Calculations on MgCdHgZnTe4 (I-4) with PET-OMat-S (machine-learned potential) yield a Voigt–Reuss–Hill shear modulus of 14.77 GPa, an aggregate Young's modulus Y (VRH) of 38.93 GPa, a c11 of 47.13 GPa, a c12 of 29.58 GPa, a c13 of 29.87 GPa and a c33 of 48.01 GPa. Calculations on HfTiCl8 (P2) with PET-MAD-S 1.6+D3(BJ) (machine-learned potential) yield a bulk modulus of 13 GPa. Calculations on HfCoNiSi2 (I-4m2) with RPBE (remark: doubtful: it includes the strain energy of another functional's geometry) yield an E_form of -0.66 eV per atom. With r2SCAN, we obtain for Co2Ni (0001) (P-3m1) (film 18.0 angstroms in thickness) a vacuum work function of 5.20 eV. With PET-OMAD-S (machine-learned potential), we obtain for Ru3Rh (Cmcm) a cell volume per atom of 13.3 A^3/atom. Calculations on SnGeSi4 (Imm2) with PBEsol (remark: doubtful: the gap is so narrow that the bands may be inverted) yield an electron effective mass of 0.28 mₑ. Calculations on Bi_Se (site 4 of 4) in Hf3Ta2S6Se4 (P3m1) (substituted fraction x = 1/12) with PBE+D3(BJ) yield an energy of substitution of 2.46 eV. With PBEsol, we obtain for CsLiH2O2 (Pm) a unit-cell parameter a of 4.775 Å, a length of lattice vector b of 3.695 Å, a c lattice constant of 5.159 Å, a density ρ of 3.178 g/cm3, a ⟨d_NN⟩ of 1.448 Å and an average nearest-neighbor distance around Li (CN = 3) of 1.919 Å. With PET-OMAD-S (machine-learned potential), we obtain for CuPt-ordered InAlP2 (11-20) (R3m) (film 4.1 angstroms in thickness) a surface energy γ of 0.69 J/m². With PBEsol, we obtain for SrAlGeH (11-20) (P3m1) (film 4.2 angstroms in thickness) a film thickness measured between the outermost atomic centers of 4.538 Å and a min. internuclear distance of 1.684 Å. With LDA, we obtain for As substituting for Si in SiC (R-3m) (1 in 14) an energy of substitution of 1.77 eV. Calculations on a neutral Li vacancy (11-fold site) in Li3Bi (P63/mmc) (24-atom cell, Li-rich) with SevenNet-0+D3(BJ) (machine-learned potential) yield a formation enthalpy of 1.07 eV. Calculations on the (11-20) surface of MgZn3O4 (P3m1) (4.9 Å film) with PBE yield a surface energy γ of 1.02 J/m². With PBE+D3(BJ), we obtain for a 2D sheet of CdCl2-type cadmium(II) bromide (R-3m) (3L) an electron affinity χ of 4.23 eV. Calculations on Na2MnTa3O8 (R3m) with PBE yield a density of states within about 0.4 eV of the Fermi energy of 0.273 states/eV per atom, a near-E_F spin polarization of -4.68 % and a max. atomic spin moment m_s of 4.202 μB. With LDA, we obtain for the (010) surface of NaCdSb (Pnma) (9.4 Å film) an electron affinity χ of 3.75 eV.